Computed values

We ran r2SCAN+D4 on rhombohedral As1 N6 Sb1 (R3) and found that its volume per atom is 12 Å³/atom.
When tetragonal Ga1 La1 Li2 O4 (I-42m) is calculated with MACE-MPA-0 (machine-learned potential), the volume per atom is 12 Å³/atom.
When hexagonal H1 I2 K1 (P63/mmc) is calculated with r2SCAN+D3(BJ), the volume per atom is 44 Å³/atom.
When monoclinic Cd1 Hg2 In3 Sb3 Se3 (Cm) is calculated with r2SCAN+rVV10, the volume per atom is 32 Å³/atom.